First-principles data

At the a collision-limit estimate on CCSD(T)//PBE0-D3(BJ) level, the gas-phase reaction ZrCl3 → ZrCl2 + Cl (remark: not checked against measurements; a ground state's spin is unsure) shows a log10 of the upper-bound first-order rate constant (s⁻¹) in the high-pressure limit at 200 °C of -39.4, a log10 of the upper-bound first-order rate constant (s⁻¹) in the high-pressure limit at 300 °C of -29.6 and a log10 of the upper-bound first-order rate constant (s⁻¹) in the high-pressure limit at 400 °C of -22.6.
According to a collision-limit estimate on r2SCAN-D4//PBE0-D3(BJ), the gas-phase reaction ZrCpF3 → ZrCpF2 + F (remark: not checked against measurements) has a log10 of the upper-bound first-order rate constant (s⁻¹) in the high-pressure limit at 200 °C of -50.8, a log10 of the upper-bound first-order rate constant (s⁻¹) in the high-pressure limit at 300 °C of -38.8 and a log10 of the upper-bound first-order rate constant (s⁻¹) in the high-pressure limit at 400 °C of -30.4.
At the a collision-limit estimate on PBE0-D3(BJ) level, the gas-phase reaction Hf(CH2Ph)Cl3 → HfCl3 + CH2Ph (remark: not checked against measurements) shows a log10 of the upper-bound first-order rate constant (s⁻¹) in the high-pressure limit at 200 °C of -11.1, a log10 of the upper-bound first-order rate constant (s⁻¹) in the high-pressure limit at 300 °C of -5.8 and a log10 of the upper-bound first-order rate constant (s⁻¹) in the high-pressure limit at 400 °C of -2.1.
At the a collision-limit estimate on r2SCAN-D4//PBE0-D3(BJ) level, the gas-phase reaction TaMeCl4 → TaMeCl3 + Cl (remark: not checked against measurements) shows a log10 of the upper-bound first-order rate constant (s⁻¹) in the high-pressure limit at 200 °C of -24.7, a log10 of the upper-bound first-order rate constant (s⁻¹) in the high-pressure limit at 300 °C of -17.3 and a log10 of the upper-bound first-order rate constant (s⁻¹) in the high-pressure limit at 400 °C of -12.2.